Calculations on Ru substituting for Zr in monoclinic zirconia (charge 0, spin 1, about C1 symmetry, nucleus: Ru with 6 O at 1.89 to 2.17 Å, part of the defect and with the most spin) with DFT-HSE06 (remark: transition-metal guests' couplings missed their lab check; the orbital term is left out, and may be large) yield a principal ¹⁰¹Ru hyperfine coupling constant of smallest magnitude of 34.1 MHz, a ¹⁰¹Ru HFC principal value Ai (middle in magnitude) of 90.1 MHz, a ¹⁰¹Ru HFC principal value Ai (largest in magnitude) of 98.9 MHz and a core-polarisation contribution to the isotropic ¹⁰¹Ru hyperfine constant of 21.9 MHz.